Computed values

Formula  Symmetry  Theory  Result  experiment
lithium magnesium nitride (LiMgN)  Pnma  DFT-r2SCAN  shear modulus of elasticity 87 GPa; modulus of elasticity 203 GPa  -
rhombohedral chromium sesquiselenide  -  DFT-r2SCAN  formation enthalpy -0.83 eV per atom  Cr2Se3 (phase not stated): formation enthalpy -268 kJ/mol (derived from transport rate data, chemical transport rates)